{"compound": "amorphous Ga-Zn mixed oxide with a molar Ga-to-Zn ratio of 1:2", "system": "Zn atom (bonded to 4 O; 3.54 Å from the defect) at interstitial H (charge -1; as a hydroxyl; nearest metals Ga at 2.5 Å, Zn at 2.6 Å, Zn at 2.7 Å, Zn at 2.8 Å and Ga at 2.8 Å)", "method": "DFT-r2SCAN", "remark": "not checked against measurements; a learned potential made the glass; metals trap two of the electrons, and in HSE06 such forms are almost never as stable as charge +1; without the cell's charged background, about 0.2 eV higher per unit of positive charge; with the core hole its sign may differ", "initial-state Zn 1s core-level shift (CLS) from the mean Zn binding energy in the defect-free film [eV]": -0.02, "defect-induced initial-state shift in the Zn 1s binding energy of the same atom [eV]": -0.25}
{"compound": "fluorinated rutile GeO2(110), with 5.6 terminal F and 5.6 bridging F per nm²", "system": "etch step *GeF2 + *O + HF(g) + H2O(g) → *GeF2-F + *O-H + H2O(g) (HF splitting its H-F bond over GeF2 and O, with H2O as the proton's relay), at a site with one Ge that starts bonded to O at 1.84, O at 1.84, O at 1.86, O at 1.86, F at 1.92 and F at 1.92 Å, 1.07 nm² cell", "method": "r2SCAN+rVV10", "remark": "other bonds change too; sensitive to the slab's thickness; the saddle covers only part of the step", "zero-point vibrational energy (ZPVE) correction to the barrier height from the adsorbed state [eV]": 0.00, "change in zero-point energy from the separated reactants to the transition state [eV]": 0.16}
{"compound": "adsorbate-free Mo (110) facet", "system": "surface Mo atom (bonded to 10 Mo, and to C of the adsorbate; level with the adsorbate-free surface's top heavy atom; one of 2 alike) beside intact adsorbed CpH, 0.89 nm⁻² coverage", "method": "r2SCAN+rVV10", "shortest Mo–Mo bond length [Å]": 2.63, "Mo-Mo bond length (max) [Å]": 3.18, "d(Mo–C_ads) [Å]": 2.42}
{"compound": "bilayer of GaSe-type In2SSe (S-In-In-Se from the bottom) in AbbA AccA stacking", "system": "registry given bottom first, anions in caps", "method": "optB86b-vdW", "remark": "not checked against measurements", "electrostatic potential step Δφ across the slab (vacuum above minus below) [mV]": 474.2}
{"compound": "monoclinic HfO2(-111) hydroxylated to 2.3 bridged and 2.3 terminal OH groups/nm²", "system": "Cl atom (bonded to Hf of the surface) of reacted PCl3 (split into Cl2P (on Hf and O) and Cl (on Hf)), 0.76 nm⁻² coverage", "method": "r2SCAN on r2SCAN+rVV10 geometries", "remark": "other products may be lower", "Q_Bader of Cl (ground state) [e]": -0.70, "QTAIM charge of Cl in the presence of the core hole, including the hole's charge [e]": 0.05, "core-hole-induced increase in the adsorbate's Bader electron count (overestimates CT)": 0.23}
{"compound": "amorphous In-Zn mixed oxide with a molar In-to-Zn ratio of 1:2", "system": "O atom (bonded to 4 Zn; 3.29 Å from the defect) at an O vacancy holding one H (charge -1; as H on metal; the missing O was bonded to 2 In and 2 Zn; nearest metals Zn at 1.9 Å, In at 2.1 Å, In at 2.3 Å, Zn at 2.7 Å and Zn at 3.2 Å)", "method": "DFT-r2SCAN", "remark": "not checked against measurements; a learned potential made the glass; it may ionize in a larger cell; metals trap two of the electrons, and in HSE06 such forms are almost never as stable as charge +1; without the cell's charged background, about 0.2 eV higher per unit of positive charge; with the core hole its sign may differ", "initial-state O 1s core-level shift (CLS) from the mean O binding energy in the defect-free film [eV]": -0.11, "defect-induced initial-state shift in the O 1s binding energy of the same atom [eV]": 0.07}
{"compound": "ruthenium interstitial in amorphous SrTiO3", "system": "0 charge state, average over supercells", "method": "DFT-r2SCAN", "remark": "not checked against measurements; a learned potential made the glass; a lower path may be missing", "effective migration barrier over 10 Å, measured from the lowest site [eV]": 2.88}
{"compound": "near-interface V_N–F complex for h-BN on single-layer WSe2", "system": "1.9 Å into the h-BN from interface 1", "method": "HSE06+D3(BJ)", "remark": "one site in one model; shallow levels aren't counted; includes a wider rearrangement of the stack; its depth differs with its charge", "stable charge state with the Fermi level at the VBM of monolayer WSe2 [e]": 2, "ground-state defect charge q with εF at the monolayer WSe2 conduction-band minimum [e]": 0.00}
{"compound": "clean InN(0001) surface with indium adatoms in a (2×2) arrangement", "system": "reaction C3H8(g) → CH(CH3)2* + H* (dissociative adsorption; CH(CH3)2 goes to the In adatom and H to the In rest atom) at an adatom and the nearest rest atom (bare In and bare In), periodic surface cell, 1.30 nm²", "method": "transition-state theory on HSE06-D3(BJ)//r2SCAN+rVV10", "remark": "r2SCAN+rVV10 missed its lab check on barriers; its electronic state is in doubt; the path was followed in a higher electronic state; the surface has already gained unpaired spins", "log10 k (s⁻¹) for barrier crossing from the adsorbed state, 400 °C": -1.0, "log10 k (s⁻¹) for barrier crossing from the adsorbed state, 550 °C": 1.3, "log10 k (s⁻¹) for barrier crossing from the adsorbed state, 700 °C": 3.0}
{"compound": "oxygen-vacancy–hydrogen complex near the interface of m-HfO2(001) grown on a-SiO2", "system": "distance from interface 1 into the amorphous SiO2: 0.6 Å", "method": "HISS", "remark": "one site in one model; the passivant doesn't stay bonded at the defect; a nearby site is lower; a lower state of another sort isn't counted; includes a wider rearrangement of the stack; not checked against measurements", "binding energy (positive if bound) relative to a free H atom (Fermi level at the VBM of monoclinic HfO2) [eV]": 5.20, "binding energy (positive if bound) relative to a free H atom (Fermi level at mid-gap of monoclinic HfO2) [eV]": 1.94}
{"compound": "elemental silicon-I", "system": "substitutional tin atom next to a substitutional zinc atom, lowest-energy structure taken separately for each charge", "method": "DFT-HSE06", "CTL (-1/-2) referenced to the valence band edge, cell volume changed hydrostatically by -1.5% [eV]": 0.944, "CTL (-1/-2) referenced to the valence band edge, cell volume changed hydrostatically by +1.5% [eV]": 0.943, "thermodynamic transition level (-1/-2) relative to the valence band maximum, uniaxial stress along [110] giving -1% strain, energetically preferred orientation [eV]": 0.908, "thermodynamic transition level (-1/-2) relative to the valence band maximum, uniaxial stress along [110] giving +1% strain, energetically preferred orientation [eV]": 0.930}
{"compound": "4H-carborundum", "space_group": "P63mc", "system": "fluorine-on-carbon substitution next to a silicon-on-carbon antisite, 4H polytype, charge state 0, S = 1/2, both on quasi-cubic C sites, approximately C1 symmetry", "method": "DD-PBE0 on HSE06 geometries", "total net spin on carbon atoms [electrons]": 0.26, "total net spin on fluorine atoms [electrons]": 0.06, "total net spin on silicon atoms [electrons]": 0.68}